Within DFT-HSE06, K4MgCl6 (R-3c) is found to have a calculated smallest direct gap of 6.52 eV and a calculated fundamental gap including spin–orbit effects of 6.49 eV.
Sr2Mg3In4Al (P-4m2) was studied in DFT-r2SCAN, where its volume equals 27 Å³ per atom.
Within r2SCAN+rVV10, CuBrCl4 (C2/c) is found to have a calculated smallest direct gap of 0.53 eV.
Within r2SCAN+rVV10, La5Se5S2 (C2/m) is found to have a 44 component of the elastic stiffness tensor in Voigt notation of 20.5 GPa, a 55 component of the elastic stiffness tensor in Voigt notation of 27.9 GPa, a 66 component of the elastic stiffness tensor in Voigt notation of 43.2 GPa, a 15 component of the elastic stiffness tensor in Voigt notation of -5.7 GPa, a 25 component of the elastic stiffness tensor in Voigt notation of -2.2 GPa and a 35 component of the elastic stiffness tensor in Voigt notation of -3.5 GPa.
Within DFT-r2SCAN, Ca3AuGa2 (Cmmm) is found to have a calculated energy band gap of 0.0 eV.
TaV2O6 (Amm2) was studied in r2SCAN+U, where its saturation magnetisation μ_0M_s equals 0.36 T.
Within r2SCAN+rVV10, TlGe2Se4 (Cm) is found to have a n(Se 4p) per atom summed over filled states of 4.4 and a normalized first moment of the occupied Se 4p projected density of states about the VBM of -2.46 eV.
Within r2SCAN+U, Mg14FeVO16 (Pmmm) is found to have a magnetization M of 0.0 μ_B/atom.
BaNiAl4 (Cmcm) was studied in DFT-r2SCAN, where its n(Ba 5p) per atom summed over filled states equals 5.9, its barycentre of the filled part of the Ba 5p band referenced to the Fermi energy equals -12.92 eV, its n(Ni 3d) per atom summed over filled states equals 8.9, its barycentre of the filled part of the Ni 3d band referenced to the Fermi energy equals -2.23 eV, its n(Al 3p) per atom summed over filled states equals 2.3 and its barycentre of the filled part of the Al 3p band referenced to the Fermi energy equals -2.75 eV.
Within r2SCAN+rVV10, C5H5O4Cl (P-1) is found to have a ΔE(VB1–VB2) of 0.22 eV.
La2NiRh (P2_1/m) was studied in DFT-r2SCAN, where its interband contribution to ε2 at 3 eV equals 16 and its interband contribution to ε2 at 5 eV equals 6.5.
Zr2CuGa3 (Cm) was studied in DFT-r2SCAN, where its calculated energy band gap equals 0.0 eV.
VNiPt2 (I4/mmm) was studied in DFT-r2SCAN, where its R at λ = 450 nm equals 69 %, its R at λ = 550 nm equals 66 %, its R at λ = 633 nm equals 62 % and its R at λ = 650 nm equals 62 %.
Mn2InCr3Se8 (R-3m) was studied in DFT-r2SCAN, where its volume equals 23 Å³ per atom.
C12H16Cl2N2Si (P-1) was studied in r2SCAN+rVV10, where its density-of-states mass of conduction electrons equals 13 m₀, its NC (300 K) equals 1.1e+21 cm⁻³, its energy distance from the lowest conduction band to the next equals 0.22 eV, its effective mass of a hole (m*h) equals 4.6 m₀, its effective hole mass for density of states calculations equals 6.8 m₀ and its NV (300 K) equals 4.5e+20 cm⁻³.
Within DFT-HSE06, BaAl4O7 (C2/c) is found to have a calculated smallest direct gap of 5.42 eV and a calculated fundamental gap including spin–orbit effects of 5.42 eV.